DFT results

We ran r2SCAN+SOC on Ta2Nb2V3C7 (space group R-3m, no. 166) and found that its average DOS within approximately ±0.4 eV of the Fermi level is 0.454 states/eV per atom.
When Fe2Co3Ga (space group P2/m, no. 10) is calculated with OFR2, the average DOS within approximately ±0.4 eV of the Fermi level is 0.423 states/eV per atom, the spin polarisation in the vicinity of the Fermi level is -8.67 % and the maximum spin magnetic moment on a single atom is 2.843 Bohr magnetons.